Simulation summary

According to r²SCAN, the (0001) surface of dhcp Co (space group P63/mmc) (6.0 Å film) (remark: doubtful: it includes the strain energy of another functional's geometry) has a surface energy of 2.3 J/m2. Measurements on Co (Fm-3m) find a mean surface energy of 2.282 J/m² (high temperature, near melting point).
At the PBE level, the (11-20) facet of trigonal ordered Mg0.5Zn0.5O (space group P3m1, No. 156) (4.9 Å film) (remark: doubtful: it includes the strain energy of another functional's geometry) shows a surface energy of 1.3 J/m2.
According to PET-MAD-S 1.6 (machine-learned potential), the (11-20) facet of rhombohedral Li4NCl (space group R-3m, No. 166) (7.2 Å film) has a surface energy of 0.6 J/m2.
At the optB88-vdW level, the (1 1 0) facet of zinc-blende cadmium selenide (space group F-43m, No. 216) (11.0 Å film) (remark: doubtful: it includes the strain energy of another functional's geometry) shows a surface energy of 0.4 J/m2.
At the LDA level, the (1 0 1) facet of tetragonal thallium gallium telluride (TlGaTe2) (space group I4/mcm, No. 140) (10.5 Å film) (remark: doubtful: it includes the strain energy of another functional's geometry) shows a surface energy of 0.4 J/m2.
According to PBEsol, the (1 1 0) facet of tetragonal intermetallic TiNbRuAl2 (space group I4mm, No. 107) (6.5 Å film) has a surface energy of 1.9 J/m2.
At the PBEsol level, the (1 1 0) facet of cubic thorium (Th) (space group Fm-3m, No. 225) (7.0 Å film) shows a surface energy of 1.4 J/m2.
According to PBE, the (1 1 0) facet of L10 MgIn (14.0 Å film) has a surface energy of 0.6 J/m2.
At the MACE-MPA-0 (machine-learned potential) level, the (1 1 0) facet of orthorhombic tridymite (silica) (space group C2221, No. 20) (13.2 Å film) shows a surface energy of 1.7 J/m2. Measurements on SiO2 (amorphous) find a mean surface energy of 0.259 J/m² (296 K, surface enthalpy, dried precipitated silica gel, heat of solution calorimetry).
According to LDA, the (1 0 0) facet of theta-alumina (space group C2/m, No. 12) (17.4 Å film) (remark: doubtful: it includes the strain energy of another functional's geometry) has a surface energy of 1.0 J/m2. Measurements on Al2O3 (phase not stated) find a mean surface energy of 0.905 J/m² (face).
According to SevenNet-0 (machine-learned potential), the (001) surface of beta-FeP4 (space group C2/c) (19.2 Å film) has a surface energy of 0.4 J/m2.
At the r²SCAN level, the (0 0 1) facet of orthorhombic tantalum tungsten silicide Ta2WSi6 (space group C222, No. 21) (19.6 Å film) (remark: doubtful: it includes the strain energy of another functional's geometry) shows a surface energy of 2.3 J/m2.